First-principles data

When HfO8Si2Zr (C222, No. 21) is calculated with HSE06@PBE, the computed minimum direct band gap is 5.478 eV.
When yavapaiite-type BaMoO8P2 (+2% (001) biaxial strain, out-of-plane dimension fixed) is calculated with PBEsol, the total magnetic moment per atom is 0.2 Bohr magnetons per atom.
When unstrained TeZn (cubic, F-43m) is measured, the band gap is 2.26 eV (300 K). When TeZn (uniaxially strained by +3% along [110], zero transverse strain) is calculated with PBE0@PBE, the computed minimum direct band gap is 2.423 eV.
When Na4SrS2F2 (P4/mmm) is calculated with PBE+D3(BJ) (remark: doubtful), the hole effective mass m_h* harmonically averaged over directions is 1.909 m_e.
We ran PBE on Al2O3 (R-3, No. 148) and found that its relative energy E_rel (reference: C2/m structure) is 51.83 meV atom⁻¹.
When Cu9NiPt2 (P4/mmm, No. 123) ((110)-plane biaxial strain: -2%) is calculated with LDA, the volume is 11 Å³/atom.
When AlCu2InTe4 (I-4, No. 82) (-2.4% [110] uniaxial strain) is calculated with PBEsol, the computed minimum direct band gap is 0.472 eV.
When IrAl3 (R-3m) (-1.6% uniaxial strain along [1-100]) is calculated with vdW-DF-cx (remark: doubtful), the avg. Fermi velocity v_F is 6.344 10⁵ m/s.